Simulation summary

compound, case, theory, remark, energy relative to the P4mm structure [meV/atom]
cubic TiPbO3, Pm-3m starting model, WC, doubtful: it includes the strain energy of another functional's geometry, 16.04